SnInSb (space group I4mm)
functional: GGA-PBEsol
DOS near E_F (about ±0.2 eV): 0.536 states/eV per atom
average Fermi velocity: 10.51 10⁵ m/s
C11: 16.84 GPa
C12: 61.38 GPa
C13: 51.80 GPa
C33: 45.80 GPa

C8H6I4 (space group P-1), at a pressure of 6 GPa
functional: LDA
directionally averaged hole effective mass (harmonic mean): 0.761 m_e

Ce2CN2O2 (space group P-3m1)
functional: r²SCAN
net magnetic moment μ: 0.29 μB/atom

CdFe2Ti (space group P4/mmm)
functional: BEEF-vdW
remark: doubtful
orbital moment m_orb of the most strongly magnetic element: 0.071 μ_B